Calculated properties

At the r²SCAN+U shifted to the HSE06 gap level, FeAuO4 (space group I4_1md) shows a refractive index perpendicular to the c axis at 589 nm of 3.97 and a refractive index at 589 nm for light polarized along c of 4.03.

At the r²SCAN shifted to the HSE06 gap level, Sr4Cu2WMoO12 (space group P4/m) shows a refractive index perpendicular to the c axis at 589 nm of 2.33 and a refractive index at 589 nm for light polarized along c of 2.10.

According to r²SCAN+rVV10 shifted to the HSE06 gap, C7H7Cl2NO2S (space group P-1) has a refractive index at 589 nm in a direction 33° from the b axis of 1.58, an index of refraction at 39° to the a-axis for a wavelength of 589 nm of 1.83 and a 589 nm refractive index for polarization 54° off the c-axis of 1.97.

According to r²SCAN shifted to the HSE06 gap, barylite (BaBe2Si2O7) (space group Pnma) has a refractive index n along [100] at λ = 589 nm of 1.70, a n (E ∥ b, λ = 589 nm) of 1.68 and a refractive index at 589 nm for light polarized along c of 1.69. In experiments on BaBe2Si2O7 (barylite, orthorhombic), the refractive index is 1.7 (at 589 nm, single value).

According to r²SCAN+U shifted to the HSE06 gap, Ca2MnWO6 (space group P21/c) has a 589 nm refractive index for polarization 25° off the c-axis of 2.22, an index of refraction at 59° to the a-axis for a wavelength of 589 nm of 2.24 and a n (E ∥ b, λ = 589 nm) of 2.26.

According to r²SCAN shifted to the HSE06 gap, Ba5PuN4F2 (space group Amm2) has a refractive index n along [100] at λ = 589 nm of 2.74, a n (E ∥ b, λ = 589 nm) of 2.58 and a refractive index at 589 nm for light polarized along c of 2.63.

According to r²SCAN+rVV10 shifted to the HSE06 gap, V2MoO8 (space group Cmm2) has a refractive index n along [100] at λ = 589 nm of 2.57, a n (E ∥ b, λ = 589 nm) of 2.66 and a refractive index at 589 nm for light polarized along c of 2.39.

According to r²SCAN shifted to the HSE06 gap, Y3Ga5ZrO14 (space group P321) has a refractive index perpendicular to the c axis at 589 nm of 1.90 and a refractive index at 589 nm for light polarized along c of 1.95.

According to r²SCAN shifted to the HSE06 gap, K2NiS2 (space group Immm) has a refractive index n along [100] at λ = 589 nm of 2.53, a n (E ∥ b, λ = 589 nm) of 2.18 and a refractive index at 589 nm for light polarized along c of 1.92.

At the r²SCAN shifted to the HSE06 gap level, KMnTiSe3 (space group P-1) shows a refractive index at 589 nm nearly parallel to a* of 2.46, a refractive index at 589 nm in a direction 11° from the b axis of 2.75 and a 589 nm refractive index for polarization 12° off the c-axis of 3.03.

At the r²SCAN+rVV10 shifted to the HSE06 gap level, RbSc5Te8 (space group C2/m) shows a 589 nm refractive index for polarization 7° off the c-axis of 3.72, a n (E ∥ b, λ = 589 nm) of 4.09 and a refractive index at 589 nm nearly parallel to a* of 4.21.

At the r²SCAN+U shifted to the HSE06 gap level, Mo2(PO4)3 (space group P-1) shows a refractive index at 589 nm in a direction 60° from the b axis of 1.97, an index of refraction at 52° to the a-axis for a wavelength of 589 nm of 2.04 and a 589 nm refractive index for polarization 30° off the c-axis of 2.12.

At the r²SCAN+U shifted to the HSE06 gap level, BaMo2O3(PO4)(P2O7) (space group Cc) shows a 589 nm refractive index for polarization 33° off the c-axis of 1.95, a n (E ∥ b, λ = 589 nm) of 2.63 and an index of refraction at 23° to the a-axis for a wavelength of 589 nm of 3.01.

At the r²SCAN shifted to the HSE06 gap level, Ag3ZnF8 (space group Cm) shows a refractive index n along [100] at λ = 589 nm of 1.77, a refractive index at 589 nm normal to the ab plane of 2.99 and a n (E ∥ b, λ = 589 nm) of 3.43.

According to r²SCAN shifted to the HSE06 gap, Rb4RuO4 (space group C2/m) has an index of refraction at 33° to the a-axis for a wavelength of 589 nm of 1.85, a refractive index at 589 nm in a direction 22° from the b axis of 2.17 and a 589 nm refractive index for polarization 54° off the c-axis of 2.23.

At the r²SCAN+rVV10 shifted to the HSE06 gap level, ZrBr2Cl2 (space group P2/c) shows a n (E ∥ b, λ = 589 nm) of 2.01, a refractive index n along [100] at λ = 589 nm of 2.07 and a refractive index at 589 nm normal to the ab plane of 2.08.